First-principles data

With r2SCAN+rVV10, we obtain for monoclinic Zn$_{2}$PaI$_{8}$ (C2/m) a principal component of the electric field gradient at the zinc site of 0.45 ×10²¹ V/m², an asymmetry parameter of the electric field gradient at Zn of 0.73, a size of the Zn NMR quadrupolar coupling C$_{Q}$ of 1.33 MHz and a frequency of the uppermost Zn NQR line of 0.369 MHz.

With r2SCAN meta-GGA, we obtain for YMgAlGe2 (P3m1) a principal component of the electric field gradient at the yttrium site of -0.04 ×10²¹ V/m², a principal component of the electric field gradient at the magnesium site of 0.32 ×10²¹ V/m², an asymmetry parameter of the electric field gradient at Mg of 0.00, a size of the Mg NMR quadrupolar coupling C$_{Q}$ of 1.54 MHz, a frequency of the uppermost Mg NQR line of 0.462 MHz and a principal component of the electric field gradient at the aluminum site of -0.53 ×10²¹ V/m².

With r2SCAN+rVV10, we obtain for CuPS4 (C2/c) a principal component of the electric field gradient at the copper site of -6.93 ×10²¹ V/m², an asymmetry parameter of the electric field gradient at Cu of 0.17, a size of the Cu NMR quadrupolar coupling C$_{Q}$ of 36.9 MHz, a frequency of the uppermost Cu NQR line of 18.5 MHz, a principal component of the electric field gradient at the phosphorus site of -0.74 ×10²¹ V/m² and an asymmetry parameter of the electric field gradient at P of 0.38.

Calculations on hexagonal Mg$_{6}$In$_{2}$Ga (P$\bar{6}$2m) with r2SCAN meta-GGA yield a principal component of the electric field gradient at the indium site of 14.3 ×10²¹ V/m², an asymmetry parameter of the electric field gradient at In of 0.00, a size of the In NMR quadrupolar coupling C$_{Q}$ of 267 MHz, a frequency of the uppermost In NQR line of 44.6 MHz, a principal component of the electric field gradient at the gallium site of 6.42 ×10²¹ V/m² and an asymmetry parameter of the electric field gradient at Ga of 0.00.

Calculations on triclinic Ca$_{2}$MgAl$_{2}$Si$_{3}$O$_{12}$ (P1) with r2SCAN meta-GGA yield a principal component of the electric field gradient at the magnesium site of -0.40 ×10²¹ V/m², an asymmetry parameter of the electric field gradient at Mg of 0.46, a size of the Mg NMR quadrupolar coupling C$_{Q}$ of 1.92 MHz and a frequency of the uppermost Mg NQR line of 0.555 MHz.

Calculations on Ba2AgGa3Ge4 (P-4m2) with r2SCAN meta-GGA yield a principal component of the electric field gradient at the barium site of -2.76 ×10²¹ V/m², an asymmetry parameter of the electric field gradient at Ba of 0.46, a size of the Ba NMR quadrupolar coupling C$_{Q}$ of 15.7 MHz, a frequency of the uppermost Ba NQR line of 8.14 MHz, a principal component of the electric field gradient at the silver site of -2.30 ×10²¹ V/m² and an asymmetry parameter of the electric field gradient at Ag of 0.00.

With r2SCAN+rVV10, we obtain for orthorhombic Sn(CH$_{3}$)$_{2}$(SCN)$_{2}$ (Pmmn) a principal component of the electric field gradient at the sulfur site of 19.5 ×10²¹ V/m², an asymmetry parameter of the electric field gradient at S of 0.23, a size of the S NMR quadrupolar coupling C$_{Q}$ of 32.8 MHz and a frequency of the uppermost S NQR line of 16.5 MHz.

Calculations on monoclinic C$_{7}$H$_{9}$FO$_{2}$ (C2/c) with r2SCAN+rVV10 yield a principal component of the electric field gradient at the fluorine site of 28.3 ×10²¹ V/m² and an asymmetry parameter of the electric field gradient at F of 0.01.

With r2SCAN meta-GGA, we obtain for cubic Sc$_{12}$Ni$_{6}$Ge (Im$\bar{3}$) a principal component of the electric field gradient at the scandium site of -2.13 ×10²¹ V/m², an asymmetry parameter of the electric field gradient at Sc of 0.30, a size of the Sc NMR quadrupolar coupling C$_{Q}$ of 11.3 MHz, a frequency of the uppermost Sc NQR line of 2.41 MHz, a principal component of the electric field gradient at the nickel site of -8.44 ×10²¹ V/m² and an asymmetry parameter of the electric field gradient at Ni of 0.81.

Calculations on Sr2MnCmO6 (P21/c) with r2SCAN+U yield a principal component of the electric field gradient at the strontium site of -3.87 ×10²¹ V/m², an asymmetry parameter of the electric field gradient at Sr of 0.45, a size of the Sr NMR quadrupolar coupling C$_{Q}$ of 28.6 MHz, a frequency of the uppermost Sr NQR line of 4.68 MHz, a principal component of the electric field gradient at the manganese site of 0.44 ×10²¹ V/m² and an asymmetry parameter of the electric field gradient at Mn of 0.48.

Calculations on orthorhombic V$_{6}$WFe$_{5}$ (Immm) with r2SCAN meta-GGA yield a principal component of the electric field gradient at the tungsten site of 1.96 ×10²¹ V/m² and an asymmetry parameter of the electric field gradient at W of 0.67.

With r2SCAN+rVV10, we obtain for NbTe3 (P21/m) a principal component of the electric field gradient at the niobium site of 6.31 ×10²¹ V/m², an asymmetry parameter of the electric field gradient at Nb of 0.04, a size of the Nb NMR quadrupolar coupling C$_{Q}$ of 48.8 MHz and a frequency of the uppermost Nb NQR line of 8.14 MHz.

With r2SCAN meta-GGA, we obtain for tetragonal La$_{2}$YPd$_{2}$ (P4/mbm) a principal component of the electric field gradient at the lanthanum site of 7.48 ×10²¹ V/m², an asymmetry parameter of the electric field gradient at La of 0.53, a size of the La NMR quadrupolar coupling C$_{Q}$ of 37.3 MHz, a frequency of the uppermost La NQR line of 7.75 MHz, a principal component of the electric field gradient at the yttrium site of 1.69 ×10²¹ V/m² and an asymmetry parameter of the electric field gradient at Y of 0.00.

Calculations on Ca3La2Pd2 (C2/m) with r2SCAN meta-GGA yield a principal component of the electric field gradient at the lanthanum site of 3.45 ×10²¹ V/m², an asymmetry parameter of the electric field gradient at La of 0.50, a size of the La NMR quadrupolar coupling C$_{Q}$ of 17.2 MHz, a frequency of the uppermost La NQR line of 3.59 MHz, a principal component of the electric field gradient at the palladium site of -11.4 ×10²¹ V/m² and an asymmetry parameter of the electric field gradient at Pd of 0.47.

Calculations on CuIn4AlSe8 (P-42m) with r2SCAN+rVV10 yield a principal component of the electric field gradient at the copper site of -0.89 ×10²¹ V/m², an asymmetry parameter of the electric field gradient at Cu of 0.00, a size of the Cu NMR quadrupolar coupling C$_{Q}$ of 4.74 MHz, a frequency of the uppermost Cu NQR line of 2.37 MHz, a principal component of the electric field gradient at the indium site of -7.12 ×10²¹ V/m² and an asymmetry parameter of the electric field gradient at In of 0.95.

With r2SCAN meta-GGA, we obtain for orthorhombic SrAg$_{5}$Ge$_{2}$ (Immm) a principal component of the electric field gradient at the strontium site of 3.44 ×10²¹ V/m², an asymmetry parameter of the electric field gradient at Sr of 0.41, a size of the Sr NMR quadrupolar coupling C$_{Q}$ of 25.4 MHz, a frequency of the uppermost Sr NQR line of 4.17 MHz, a principal component of the electric field gradient at the germanium site of -4.70 ×10²¹ V/m² and an asymmetry parameter of the electric field gradient at Ge of 0.43.

Calculations on orthorhombic BaRhPt (Imma) with r2SCAN meta-GGA yield a principal component of the electric field gradient at the barium site of -0.76 ×10²¹ V/m², an asymmetry parameter of the electric field gradient at Ba of 0.75, a size of the Ba NMR quadrupolar coupling C$_{Q}$ of 4.31 MHz, a frequency of the uppermost Ba NQR line of 2.35 MHz, a principal component of the electric field gradient at the rhodium site of -6.50 ×10²¹ V/m² and an asymmetry parameter of the electric field gradient at Rh of 0.19.

Calculations on trigonal RbNaSeO$_{3}$ (P$\bar{3}$m1) with r2SCAN meta-GGA yield a principal component of the electric field gradient at the rubidium site of 2.00 ×10²¹ V/m², an asymmetry parameter of the electric field gradient at Rb of 0.00, a size of the Rb NMR quadrupolar coupling C$_{Q}$ of 6.44 MHz, a frequency of the uppermost Rb NQR line of 3.22 MHz, a principal component of the electric field gradient at the selenium site of -33.8 ×10²¹ V/m² and an asymmetry parameter of the electric field gradient at Se of 0.00.

Calculations on rhombohedral Sc$_{2}$RuGa$_{3}$ (R$\bar{3}$m) with r2SCAN meta-GGA yield a principal component of the electric field gradient at the scandium site of 1.33 ×10²¹ V/m², an asymmetry parameter of the electric field gradient at Sc of 0.00, a size of the Sc NMR quadrupolar coupling C$_{Q}$ of 7.08 MHz, a frequency of the uppermost Sc NQR line of 1.52 MHz, a principal component of the electric field gradient at the ruthenium site of 3.77 ×10²¹ V/m² and an asymmetry parameter of the electric field gradient at Ru of 0.00.

Calculations on Sn2SeS (P21/m) with r2SCAN+rVV10 yield a principal component of the electric field gradient at the selenium site of -7.67 ×10²¹ V/m², an asymmetry parameter of the electric field gradient at Se of 0.34, a principal component of the electric field gradient at the sulfur site of -4.21 ×10²¹ V/m², an asymmetry parameter of the electric field gradient at S of 0.26, a size of the S NMR quadrupolar coupling C$_{Q}$ of 7.06 MHz and a frequency of the uppermost S NQR line of 3.57 MHz.

Calculations on monoclinic Sr$_{2}$SnSe$_{4}$ (P2$_{1}$/c) with r2SCAN+rVV10 yield a principal component of the electric field gradient at the tin site of 3.47 ×10²¹ V/m² and an asymmetry parameter of the electric field gradient at Sn of 0.97.

Calculations on tetragonal Pt$_{4}$AgAu$_{4}$ (I4/mmm) with r2SCAN meta-GGA yield a principal component of the electric field gradient at the silver site of 1.66 ×10²¹ V/m² and an asymmetry parameter of the electric field gradient at Ag of 0.00.

With r2SCAN+U, we obtain for orthorhombic RbFeF$_{4}$ (Pmmn) a principal component of the electric field gradient at the iron site of -7.63 ×10²¹ V/m² and an asymmetry parameter of the electric field gradient at Fe of 0.05.

With r2SCAN meta-GGA, we obtain for FrHF3 (P21/c) a principal component of the electric field gradient at the francium site of -3.95 ×10²¹ V/m², an asymmetry parameter of the electric field gradient at Fr of 0.83, a principal component of the electric field gradient at the hydrogen site of 1.06 ×10²¹ V/m², an asymmetry parameter of the electric field gradient at H of 0.06, a size of the H NMR quadrupolar coupling C$_{Q}$ of 0.073 MHz and a frequency of the uppermost H NQR line of 0.056 MHz.